First-principles data

At the r2SCAN+rVV10 level, Br2 adsorbed on hydroxylated monoclinic ZrO2(-111), with 4.5 bridging OH per nm² (coverage 0.75 per nm², intact) (remark: a bond of the surface opens) shows an E_def(surface) of 0.41 eV, an adsorbate contribution to the deformation energy of 0.12 eV, an interaction energy between the deformed adsorbate and the deformed surface of -1.40 eV, a nonlocal dispersion component of E_ads of -0.22 eV, a zero-point vibrational energy difference upon adsorption of 0.02 eV and a maximum adsorbate vibrational wavenumber (harmonic approximation) of 251 cm^-1.
According to r2SCAN+rVV10, GaMe3 adsorbed on a free monolayer of MoS2, with one top S in 16 missing (adsorbed as the whole molecule, 0.72 per square nanometre) has an E_def(surface) of 0.00 eV, an adsorbate contribution to the deformation energy of 0.04 eV, an interaction energy between the deformed adsorbate and the deformed surface of -0.63 eV and a nonlocal dispersion component of E_ads of -0.37 eV.